Simulation summary

Zn6S2Se3Te (P3m1), +1.5% shear strain between [0001] and [1-100]
functional: MACE-MPA-0 (machine-learned potential)
E(ε) − E(0): 0.327 meV atom⁻¹
tangential stress: 0.298 GPa

Bi6Te5Se (P3m1), -1% (0001) biaxial strain
functional: GFN1-xTB (tight binding)
E(ε) − E(0): 1.001 meV atom⁻¹
⟨σ∥⟩ (tension positive): -0.522 GPa

hafnium dioxide (HfO2) (Pca21), [100] axis strained by +2.4%, remaining dimensions unchanged
functional: PET-OMat-S (machine-learned potential)
E(ε) − E(0): 6.036 meV atom⁻¹
uniaxial tensile stress (negative in compression): 6.414 GPa

t-zirconium oxide, [100] axis strained by +1.6%, remaining dimensions unchanged
functional: PET-OMAD-S (machine-learned potential)
E(ε) − E(0): 3.103 meV atom⁻¹
uniaxial tensile stress (negative in compression): 5.550 GPa

Si7C4Ge3 (Imm2), -3.6% biaxial strain in the (001) plane
functional: MACE-MPA-0 (machine-learned potential)
E(ε) − E(0): 18.03 meV atom⁻¹
⟨σ∥⟩ (tension positive): -5.920 GPa

GeSi3O8 (P-4), +0.5% (001) biaxial strain
functional: rigid-ion Morse (force field)
remark: doubtful
E(ε) − E(0): 0.325 meV atom⁻¹
⟨σ∥⟩ (tension positive): 0.577 GPa

In4PAs3 (Pmm2), +3.6% biaxial strain in the (001) plane, other dimensions held
functional: GGA-PBE
E(ε) − E(0): 23.70 meV atom⁻¹
⟨σ∥⟩ (tension positive): 3.410 GPa

Al3GaN4 (P-4m2), -3.6% (110) biaxial strain
functional: r²SCAN
E(ε) − E(0): 28.68 meV atom⁻¹
⟨σ∥⟩ (tension positive): -12.41 GPa